- KCu2S2 [I4/mmm, tetragonal]: phonons alone in PBEsol, at 300 K electron λ_mfp(300 K) 4.9 nm
- ZrTiB2C [R3m]: phonons alone in PBEsol, at 300 K electron λ_mfp(300 K) 39.3 nm
- Y2Ni2In [Cmmm]: phonons alone in PBEsol, at 300 K electron λ_mfp(300 K) 8.2 nm
- KBa3Ge4 [Pmm2]: phonons alone in PBEsol, at 300 K electron λ_mfp(300 K) 4.4 nm
- LaNi2P2 [I4/mmm, tetragonal]: phonons alone in PBEsol, at 300 K electron λ_mfp(300 K) 7.8 nm
- CaMgBi2 [P4/nmm]: phonons alone in PBEsol, at 300 K electron λ_mfp(300 K) 6.6 nm
- Pd4Cu3In [Im-3m]: phonons alone in PBEsol, at 300 K electron λ_mfp(300 K) 47.9 nm
- cubic Laves phase CaPd2: phonons alone in PBEsol, at 300 K electron λ_mfp(300 K) 8.2 nm
- Y3InN [Pm-3m, cubic]: phonons alone in PBEsol, at 300 K electron λ_mfp(300 K) 10.8 nm
- K5CdP [P-6m2, hexagonal]: phonons alone in PBEsol, at 300 K electron λ_mfp(300 K) 20.7 nm
- NaAu4Zn2 [I4/mmm, tetragonal]: phonons alone in PBEsol, at 300 K electron λ_mfp(300 K) 21.8 nm
- LiIrAuIn4 [P4/mmm]: phonons alone in PBEsol, at 300 K electron λ_mfp(300 K) 8.9 nm
- LiRuP [P4/nmm]: phonons alone in PBEsol, at 300 K electron λ_mfp(300 K) 10.1 nm
- Ni3Pd3Si2P [P-62m, hexagonal]: phonons alone in PBEsol, at 300 K electron λ_mfp(300 K) 17.8 nm
- Hf2Ni [I4/mcm, tetragonal]: phonons alone in PBEsol, at 300 K electron λ_mfp(300 K) 2.1 nm
- Co2AlSi3 [P-4m2]: phonons alone in PBEsol, at 300 K electron λ_mfp(300 K) 6.1 nm
- YIrP [I41md]: phonons alone in PBEsol, at 300 K electron λ_mfp(300 K) 2.9 nm
- γ-CuTi-type TiAg: phonons alone in PBEsol, at 300 K electron λ_mfp(300 K) 18.8 nm
- BaSn3 [P63/mmc, hexagonal]: phonons alone in PBEsol, at 300 K electron λ_mfp(300 K) 6.2 nm
- PtHg4 [Im-3m, cubic]: phonons alone in PBEsol, at 300 K electron λ_mfp(300 K) 16.1 nm
- NaAlGe [P4/nmm, tetragonal]: phonons alone in PBEsol, at 300 K electron λ_mfp(300 K) 5.7 nm
- Ba2CdZn [Fm-3m, cubic]: phonons alone in PBEsol, at 300 K electron λ_mfp(300 K) 5.8 nm
- ScSe [P63/mmc]: phonons alone in PBEsol, at 300 K electron λ_mfp(300 K) 4.8 nm
- Zr5Pb3Se [P63/mcm]: phonons alone in PBEsol, at 300 K electron λ_mfp(300 K) 7.2 nm